Calculated properties

PBE0-D3(BJ)/SMD//B3LYP-D4 run on HF-mediated Si–O bond scission in the SiO₂ model cluster Si(OH)₂F-OSi(OH)₃ in water, with 6 extra explicit water molecules and 1 M etchant, via an associative route other than the lowest route identified (remark: this method missed its lab check) finished: Gibbs energy barrier at 25 °C (largest rise from the reactants or any minimum reached first) = 36.5 kJ/mol
r²SCAN run on amorphous Ga-Zn oxide (Ga:Zn = 2:1), O atom (bonded to 2 Ga and 1 Zn; 3.47 Å from the defect) at an O vacancy (charge +2; the missing O was bonded to 2 Ga and 1 Zn; nearest metals Ga at 2.0 Å, Ga at 2.3 Å, Zn at 2.5 Å, Ga at 3.1 Å and Ga at 3.4 Å) (remark: not checked against measurements; a learned potential made the glass; includes a lasting rearrangement of the glass; without the cell's charged background, about 0.2 eV higher per unit of positive charge; with the core hole its sign may differ) finished: initial-state O 1s binding-energy shift (relative to its element's mean in the defect-free film) = -0.36 eV, initial-state O 1s binding-energy shift (relative to the same atom without the defect) = -0.37 eV
r²SCAN run on non-crystalline In–Ga–Zn oxide with [In]:[Ga]:[Zn] = 4:2:3, O atom (bonded to 2 In and 1 Ga; 3.62 Å from the defect) at an O vacancy holding one H (charge -1; as H on metal; the missing O was bonded to 2 In and 2 Zn; nearest metals In at 1.7 Å, In at 2.1 Å, Zn at 2.3 Å, Zn at 2.3 Å and In at 3.2 Å) (remark: not checked against measurements; a learned potential made the glass; metals trap two of the electrons, and in HSE06 such forms are almost never as stable as charge +1; without the cell's charged background, about 0.2 eV higher per unit of positive charge; with the core hole its sign may differ) finished: initial-state O 1s binding-energy shift (relative to its element's mean in the defect-free film) = -0.25 eV, initial-state O 1s binding-energy shift (relative to the same atom without the defect) = 0.14 eV
ωB97X-D3(BJ) run on gas-phase formation of SiH₂(OCH₃)₂ and BH₂OCH₃ from SiH(OCH₃)₃ and BH₃ via ligand exchange finished: Si-H distance (new bond in the first product) = 1.48 Å, Si-H Mayer bond order (new bond in the first product) = 0.95, Hirshfeld charge on the Si in the first product = 0.44 e, B-O distance (new bond in the second product) = 1.34 Å, B-O Mayer bond order (new bond in the second product) = 1.38, Hirshfeld charge on the B in the second product = 0.19 e
r2SCAN with HSE06 band edges run on zinc blende ZnS, point defect Ag(Zn) (remark: a further charge may be stable; this method missed its lab check) finished: highest stable charge = 0.00 e, lowest stable charge = -1 e
G0W0@ωB97X-D3(BJ)//ωB97X-D3(BJ) run on gaseous SiH3(Me-amd), name: (N,N'-dimethylacetamidinato)silane (remark: not checked against measurements) finished: binding energy of occupied level 15 (counted from the highest, with levels of like energy grouped) = 21.5 eV, binding energy of occupied level 16 (counted from the highest, with levels of like energy grouped) = 23.1 eV, binding energy of occupied level 17 (counted from the highest, with levels of like energy grouped) = 23.9 eV, binding energy of occupied level 18 (counted from the highest, with levels of like energy grouped) = 26.9 eV, binding energy of occupied level 19 (counted from the highest, with levels of like energy grouped) = 29.3 eV
r2SCAN+rVV10 run on W(NtBu)2(NMe2)2 adsorbed on bare wurtzite ZnO(10-10), adsorbed as the whole molecule, 0.54 per square nanometre finished: shortest bond from adsorbate W to surface O = 2.11 Å, shortest bond from adsorbate N to surface Zn = 1.99 Å, largest change in W-N bond length on adsorption = 0.235 Å, largest change in C-N bond length on adsorption = 0.030 Å
r2SCAN+rVV10 on rev-vdW-DF2 geometries run on clean Ag(111), ordered monolayer of the thiol C11H24OS (R-SH → RS* + ½ H2, R = 11-hydroxyundecyl), grafting density 4.63 molecules/nm², 1 per simulation cell (remark: not checked against measurements; without the metal adatoms that real thiolates bind) finished: reaction energy per molecule (from the uncoated surface and the gas, negative if favourable) = -1.83 eV